{"compound": "NiPdPtFe", "space_group": "No. 119", "system": "neutral antisite Ni on the Pd sublattice (Ni_Pd), relative to the pure elements, supercell of 32 atoms", "method": "DFT (PBEsol)", "formation energy [eV]": 0.04}
{"compound": "Tl2Li3Br5", "space_group": "No. 12", "system": "neutral Br vacancy (V_Br) (site 3 of 3), 30-atom simulation cell", "method": "MGGAC", "net spin moment of the cell [μB]": 1, "largest spin moment on one atom [μB]": 0.115}
{"compound": "ordered W0.5Mo0.5Pt2", "space_group": "No. 123", "system": "(110)-oriented surface, 3.9 Å thick", "method": "r2SCAN meta-GGA", "work function [eV]": 5.06}
{"compound": "MgZnGa2Al2O8", "space_group": "Imm2", "system": "neutral Ga-on-Al antisite, 28-atom cell", "method": "GW (G0W0 from r²SCAN)", "theoretical widest gap near the Fermi level [eV]": 5.908, "theoretical gap between filled and empty levels [eV]": 5.908}
{"compound": "PtRh2Mg5", "space_group": "No. 55", "system": "Ni incorporated on the Pt sublattice (Ni_Pt), substituted fraction x = 1/4", "method": "DFT (PBEsol)", "substitution energy [eV]": 1.55}
{"compound": "AlY4S3", "space_group": "No. 65", "system": "Cd incorporated on the Al sublattice (Cd_Al), substituted fraction x = 1/4", "method": "HSE06 hybrid DFT", "substitution energy [eV]": 0.55}
{"compound": "ordered Hf0.6Zr0.4Se2", "system": "vanadium incorporated on the Zr sublattice in a sheet, substituted fraction x = 1/4", "method": "HSE06 hybrid DFT", "remark": "doubtful", "work function [eV]": 6.18}
{"compound": "SbBO3", "space_group": "P-1", "method": "rVV10", "volume [Å³ per atom]": 13.9}